Computed values

r²SCAN+rVV10 predicts that a neutral Si atom on As's site in clean GaAs(110) (1.35 nm² cell) has a net Bader charge on the Si atom in the outermost atomic layer of -0.20 e, a second-layer Si Bader charge of -0.17 e, a net atomic charge of Si from Bader analysis, third layer of -0.18 e, a Bader atomic charge of Si in the fourth atomic layer from the surface of -0.16 e and a Si Bader charge, sixth atomic layer of -0.16 e.
harmonic transition-state theory on rev-vdW-DF2 predicts that NbI5* + H* → NbI4* + HI* on Si-terminated NbSi2(10-12) with a H precoverage of 9.8 per nm² (A = 1.53 nm²) (remark: this method missed its lab check on clean surfaces' barriers; the surface itself rearranges; the layer rearranges into a higher form than its reference, and a lower one may exist; the barrier may be too high, as the path starts above the reactants' lowest state; may be too fast, as any rise to the separated fragments isn't counted) has a base-10 logarithm of the per-site forward rate constant in s⁻¹ at 200 °C and unit coverages of -5.5, a base-10 logarithm of the per-site forward rate constant in s⁻¹ at 300 °C and unit coverages of -2.1 and a base-10 logarithm of the per-site forward rate constant in s⁻¹ at 400 °C and unit coverages of 0.2.
DFT-HSE06 predicts that C on Al's site next to Zn on Al's site in α-Al2O3 in R-3c (charge +2, spin 1, about C1 symmetry, nucleus: O with 2 Al at 1.86 to 1.90 Å and 1 Zn at 1.96 Å, with the most spin) has an isotropic hyperfine interaction with the oxygen-17 nucleus of -26.5 MHz, a ¹⁷O anisotropic HFCC A_aniso (A∥ = A_iso + 2A_aniso) of -60.2 MHz, a nuclear quadrupole coupling constant of ¹⁷O of -12.9 MHz, an asymmetry of the EFG tensor of 0.03, an atomic spin population (Voronoi partitioning) of 0.787 electrons and a spin-up minus spin-down s occupation in the atom's PAW sphere of 0.012 electrons.
LAK on r²SCAN geometries predicts that a Zn atom (bonded to 4 O; 3.70 Å from the defect) at interstitial H (charge -1; as H on metal; nearest metals Zn at 1.7 Å, In at 1.9 Å, In at 2.7 Å, In at 3.1 Å and In at 3.2 Å) in amorphous In-Zn-O with In:Zn = 2:1 (remark: such values missed their lab check; a learned potential made the glass; usually not the lowest form at this charge) has a ⁶⁷Zn quadrupole coupling C_Q (eQV_zz/h) of -11.6 MHz.
DFT-r2SCAN gives a suspended (112)-oriented film, 1.13 nm in thickness, of tetragonal niobium monoarsenide in I4_1md (10 atomic planes, asymmetric terminations, Nb-terminated upper surface with an ordered array of 3.2 H adatoms per nm², 300 K, current parallel to [1-10]) (remark: not checked against measurements; magnetic here, unlike the bulk, perhaps spuriously; functionals differ widely on its moments; very sensitive to the Fermi level) a width-normalized ballistic conductance of 0.715 G₀/nm, a ballistic conductance per unit cross-sectional area of 0.0489 ×10¹⁵ S/m², a ballistic G/A as a fraction of the bulk value of 0.870, an electrical conductivity normalized to the bulk value for the same constant relaxation time of 0.236, a ratio of majority-spin to total ballistic conductance of 87 % and a ballistic conductance normalised by that of the bare film for the same transport direction of 1.01.
B3LYP-D4/C-PCM gives TS1 for aqueous H2O2 oxidation of the Al-P bond in the AlP cluster Al(OH)2(H2O)-PH2 (3 further explicit waters, etchant at 1 mol/L, multistep oxidation; at this point: H transfer) an Al-P bond distance (bond to the leaving group) of 2.401 Å and an absolute value of the imaginary frequency of 1096 cm^-1.
DFT-PBEsol gives the band of the C-H stretch of CH bonded to two C and Ru (4 modes per cell) at the reacting site before the step C5H5* → C5H4* + H* (earlier: Cp is adsorbed alone) on pristine Ru(0001) slab (simulation cell of 1.0 nm²) (remark: such values missed their lab check in r2SCAN+rVV10) an intensity-weighted centroid of the harmonic frequencies of 3087 cm^-1.
r²SCAN-D4//rev-vdW-DF2 predicts that solid Ga2(tBu)4(CH5N2)2 (CH5N2 has SMILES C[N-]N) (hypothetical molecular crystal isostructural with the Al analogue, space group P21/c, 2 f.u. per primitive cell, ordered approximation to a disordered crystal) (remark: the same calculation in rev-vdW-DF2 missed its lab check on differences between like compounds; melting and decomposition are ignored; this method overstates metal-organics' vapor pressures, on average over tenfold) has a base-10 logarithm of the vapor pressure in Pa at 25 °C of -3.0, a base-10 logarithm of the vapor pressure in Pa at 125 °C of 2.1, a base-10 logarithm of the vapor pressure in Pa at 175 °C of 3.7, a base-10 logarithm of the vapor pressure in Pa at 225 °C of 5.0 and a temperature at which the vapour pressure of the solid reaches 1 Torr of 400 K.
DFT-HSE06 gives carbon incorporated on the boron sublattice in c-boron nitride (spin magnetic moments of 1 and 0 μB in charge states 0 and -1, respectively) (remark: one charge is never the lowest (negative U); such values missed their lab check) a relaxation energy in charge state 0, from the equilibrium geometry of charge state -1 of 3.18 eV, a Huang–Rhys S of the final charge state 0 after a vertical transition at the geometry of charge state -1 of 30, an effective harmonic phonon energy of the q = 0 potential energy curve in the 0/-1 configuration coordinate diagram of 104 meV, a relaxation energy in charge state -1, from the equilibrium geometry of charge state 0 of 1.11 eV, a Huang–Rhys S of the final charge state -1 after a vertical transition at the geometry of charge state 0 of 11 and an effective harmonic phonon energy of the q = -1 potential energy curve in the 0/-1 configuration coordinate diagram of 100 meV.
DFT-r2SCAN predicts that tantalum incorporated on the cadmium sublattice in zinc-blende cadmium(II) telluride in F-43m (spin magnetic moments of 0 and 1 μB in charge states +3 and +2, respectively) (remark: this method missed its lab check) has a (2+/3+) defect level above the top of the valence band of 0.07 eV and a (2+/3+) defect level below the bottom of the conduction band of 1.10 eV.
r²SCAN with half a core hole gives an O atom (of a hydroxyl; neighbours Ga at 1.87 Å (which has 4 O), Ga at 2.05 Å (5 O); H at 0.997 Å; 1.0 Å from the defect) at interstitial H (charge +1; as a hydroxyl; nearest metals Ga at 2.2 Å, Ga at 2.5 Å, Ga at 2.7 Å, In at 2.8 Å and Ga at 3.3 Å) in amorphous In-Ga-Zn oxide (In:Ga:Zn = 2:2:1) (1 eV broadening, energy scale calibrated to ZnO's measured peak) (remark: not checked against measurements; a learned potential made the glass) a σ_peak (O K-edge absorption, 1st of 3 peaks) of 1.06 Mb, an absolute height of the 2nd of 3 peaks in the oxygen K-edge absorption spectrum of 1.09 Mb and a photoabsorption cross-section σ at the 3rd of 3 O K-edge peaks of 1.31 Mb.
DFT (LDA) predicts that an antiparallel bilayer of H-WTe2 on GaS sliding from AbbA BaB to AbbA CbC stacking (site letters run upward, cations lowercase and anions uppercase, layers constrained to equal in-plane lattice constants) (remark: not checked against measurements) has a cell parameter a of 3.503 Å, a shift in the vacuum electrostatic potential step, Δ(V_above − V_below) of -10.4 mV, an out-of-plane 2D switchable polarisation (magnitude of ΔP_z/2) of 0.046 pC/m, a sliding barrier out of AbbA BaB stacking of 28.46 meV per unit cell, a sliding barrier per area (out of AbbA BaB stacking) of 2.678 meV/Å² and a sliding barrier (out of AbbA CbC stacking) of 5.21 meV per unit cell.
DFT-r2SCAN predicts that an undercoordinated Si atom with one dangling bond and one bond each to Ge, O and Si in the vicinity of the interface of SiO2 with strained Si0.5Ge0.5(001) lattice-matched to Si (0.7 Å into the Si0.5Ge0.5 from interface 2, total charge 0, reaction: Si• + HF → Si-F + H) (remark: one path at one site in one model; the released atom ends up bonded, not free; an end point may not be fully relaxed; more than one step, with one saddle converged; not checked against measurements) has a transition-state energy relative to the isolated neutral dangling bond and gas-phase HF of 0.48 eV.
RPBE predicts that W diffusion along the Σ5 (001) twist GB in fcc Rh (remark: the same calculation in r2SCAN missed its lab check) has an activation energy for migration of the W–vacancy pair on Rh sites along [310] of 0.91 eV, an activation energy for migration of the W–vacancy pair on Rh sites along [-130] of 0.88 eV, a tungsten interstitial or interstitialcy migration barrier in the [310] direction of 0.90 eV and a tungsten interstitial or interstitialcy migration barrier in the [-130] direction of 0.92 eV.
DD-r²SCAN gives a tungsten interstitial defect in monoclinic hafnium dioxide in P2_1/c (ground-state structure at each charge state q) (remark: the supercell may bias an open shell's anisotropy; not checked against measurements) a lowest principal value of the elastic dipole tensor for q = +1, E_F = E_VBM (positive = expansive) of 14.4 eV, an elastic dipole P_mid (intermediate eigenvalue, positive for outward expansion of the crystal), charge +1, E_F = VBM of 18.0 eV and an elastic dipole tensor, max. principal value (q = +1, E_F at VBM, > 0 for expansion) of 28.4 eV.
DFT-r2SCAN gives a silicon antisite on the hafnium site paired with aluminum incorporated on the silicon sublattice in tetragonal hafnium orthosilicate in I4_1/amd (charge -1, atom: O with 1 Al at 1.74 Å and 2 Hf at 2.03 to 2.20 Å, 1.7 Å from the defect) an O Bader charge q (ground state) of -1.42 e and an O Bader charge variation ΔQ with respect to the perfect lattice of 0.06 e.